Calculated properties

[r2SCAN linear response] tetragonal CoFeCrS4 (P4122), transition: Curie: θCW (linear response) = -743 K
[PBE linear response] CsCu2F7 (P4/mmm), transition: Néel: θCW (linear response) = -652 K, magnon bandwidth from linear-response theory = 462 meV, linear-response magnon speed = 177.1 km/s
[r2SCAN linear response] hexagonal ThCo3Cu2 (P6/mmm), transition: Curie: θCW (linear response) = 1072 K
[r2SCAN linear response] rhombohedral Cu3Ge4ReO12 (R-3), transition: Curie: θCW (linear response) = -309 K, magnon bandwidth from linear-response theory = 165 meV
[r2SCAN linear response] MnPdAs (P4/nmm), transition: Curie: θCW (linear response) = 727 K, magnon bandwidth from linear-response theory = 128 meV
[PBE linear response] tetragonal K2CoPdF6 (P4/m), transition: Néel: θCW (linear response) = -480 K, magnon bandwidth from linear-response theory = 326 meV, linear-response magnon speed = 52.9 km/s
[r2SCAN linear response] orthorhombic TiReF8 (Cmmm), transition: Néel: θCW (linear response) = -61 K, magnon bandwidth from linear-response theory = 10 meV, linear-response magnon speed = 6.1 km/s
[r2SCAN linear response] triclinic MnTcO3 (P-1): θCW (linear response) = -660 K
[PBE linear response] trigonal Mn7Bi8 (P-3m1), transition: Curie: θCW (linear response) = 726 K, magnon bandwidth from linear-response theory = 170 meV
[PBE linear response] monoclinic Mn3Se4 (C2/m), transition: Curie: θCW (linear response) = 321 K
[PBE linear response] ThFeAsN (P4/nmm), transition: Néel: θCW (linear response) = -1216 K, magnon bandwidth from linear-response theory = 285 meV
[PBE+U linear response] monoclinic ordered Cs0.5Rb0.5FeTe2 (Cm), transition: Néel: θCW (linear response) = -1232 K
[PBE linear response] eta-Mn3N2, transition: Néel: θCW (linear response) = -965 K, magnon bandwidth from linear-response theory = 316 meV, linear-response magnon speed = 60.3 km/s [observed: Curie-Weiss temperature = -1070 K]
[r2SCAN linear response] beta-TiCl3 (P63/mcm): θCW (linear response) = -549 K, T_N^MFA (linear response) = 726 K
[r2SCAN linear response] Rb2Mn3S4 (P1), transition: Curie: θCW (linear response) = -1765 K
[r2SCAN linear response] antiperovskite Fe4N, transition: Curie: θCW (linear response) = 2110 K, magnon bandwidth from linear-response theory = 553 meV, linear-response spin-wave stiffness constant = 411 meV Å²